ordered TiGe0.5Si1.5 in Pmmn, #59 | r²SCAN | shear modulus G 106 GPa | Young's modulus 249 GPa